Computed values

ordered LiCl0.8Br0.2 in Immm by GLLB-SC => computed E_gap 9.28 eV
ordered Si0.5Ge2.5P4 in Pm by HSE06 hybrid DFT => computed E_gap 0.42 eV
ordered Ge0.25Si0.75O2 in C2, -0.8% (001) biaxial strain by HSE06@PBE => computed E_gap 6.76 eV
Li2SbNbO6 in R3 by HSE06 hybrid DFT => computed E_gap 4.08 eV